Calculated properties

[GGA-PBEsol] TiNbO4 [I-4m2, No. 119]: magnetic moment per atom = 0.09 μB per atom
[AM05] BaCuTiH6 [F-43m, No. 216]: magnetic moment per atom = 0.11 μB per atom
[LDA] Ru2CoPt4Ag [P4/mmm, No. 123]: magnetic moment per atom = 0.43 μB per atom
[BEEF-vdW] Ni3Cd [I4/mmm, No. 139]: magnetic moment per atom = 0.22 μB per atom
[rMS-RPBEl] Co3Ni [P4/mmm, No. 123]: magnetic moment per atom = 1.49 μB per atom
[GGA-PBEsol] Fe7Pt9 [I4/mmm, No. 139] (remark: not the ground state): magnetic moment per atom = 0.23 μB per atom
[GGA-PBEsol] CaMn2NP [Cmcm]: magnetic moment per atom = 0.38 μB per atom
[GGA-PBEsol] Mo4GaTe4Se4 [F-43m, No. 216], -1.5% biaxial strain in the (001) plane (remark: doubtful: the smearing may have much effect on the result): magnetic moment per atom = 0.04 μB per atom
[r²SCAN] Rh2CoAs [I4/mmm, No. 139], on the lattice of Rh2CoSb: magnetic moment per atom = 0.61 μB per atom
[GGA-PBEsol] AmOBr, 2D sheet, +1.5% biaxial strain in its plane: magnetic moment per atom = 2.00 μB per atom
[HLE17] GdCdAsO [P4/nmm, No. 129], -1.6% biaxial strain in the (001) plane: magnetic moment per atom = 1.75 μB per atom
[GGA-PBEsol] Fe4Co2PtNi3 [Amm2, No. 38], at 12 GPa: magnetic moment per atom = 1.50 μB per atom